* a shorted capacitor of tetragonal (P4mm) PbZr0.5Ti0.5O3 (001) between Ru(0001) electrodes, 11 cation planes thick, ending in (Zr,Ti)O2, ordered alloy, hcp Ru strained to fit the film, abrupt single-domain model: RPBE on r²SCAN+rVV10 geometries (remark: not checked against measurements) E_z in the film (+z along the out-of-plane polarization) -1.3 MV/cm
* gas-phase reaction MoH2Cp2 + Si(NH2)(OSiH3)3 → MoH(NHSi(OSiH3)3)Cp2 + H2, second reactant: a molecular model of an amino group on oxide; surface modeled: silicon oxynitride: transition-state theory with Eckart tunneling on ωB97M-V//ωB97X-D3(BJ) (remark: not checked against measurements) log10 of the fraction of collisions leading to reaction at 100 °C (high-pressure limit) -40.1, log10 of the fraction of collisions leading to reaction at 200 °C (high-pressure limit) -33.4, log10 of the fraction of collisions leading to reaction at 300 °C (high-pressure limit) -28.9, log10 of the fraction of collisions leading to reaction at 400 °C (high-pressure limit) -25.8
* SiH2CH3 adsorbate on Si-terminated NbSi2(10-12) bearing 5.2 I atoms nm⁻², supercell area of 1.53 nm²: RPBE//rev-vdW-DF2 (remark: the same calculation in rev-vdW-DF2 missed its lab check on clean surfaces; the layer rearranges into a higher form than its reference, and a lower one may exist) reaction energy to form it from the gases CH4, SiH4 and H2 0.47 eV, weakening of adsorption relative to the clean surface (positive if weaker) 0.55 eV
* (011)-twinned MnP-type NiSi with Ni replaced by Mn at the twin boundary, 1.51 at/nm² of solute: PBEsol + Landauer transport (remark: the same calculation in r2SCAN missed its lab check on pure metals' clean boundaries; what a magnetic solute adds depends strongly on the functional; the functionals differ on the solute's moment; may not be converged) RA_↑ 3.95 fΩ m², spin-down specific resistance 3.68 fΩ m²